Calculated properties

Compound, Symmetry, Functional, Cell volume per atom [Å^3/atom]
BiHg3Sr, Cm, r2SCAN, 30.0